| crystal | system | functional | remark | quadrupole coupling C_Q of ⁶⁷Zn [MHz] |
|---|---|---|---|---|
| a-InGaZnO4 cooled at a rate of 3 × 10¹² K/s | Zn atom (bonded to 4 O; 2.91 Å from the defect) at interstitial H (charge +1; as a hydroxyl; nearest metals Zn at 2.4 Å, In at 2.6 Å, In at 2.7 Å, Zn at 2.9 Å and Zn at 3.0 Å) | HSE06 on r2SCAN geometries | such values missed their lab check; a learned potential made the glass; the sign means little, as η is near 1 | -11.8 |